DFT results

We ran HSE06 on H2LaO4Yb in Pm, monoclinic and found that its d_min(Yb–first shell) is 2.246 angstrom and its distance from ytterbium to the furthest atom in its first coordination sphere is 2.448 angstrom.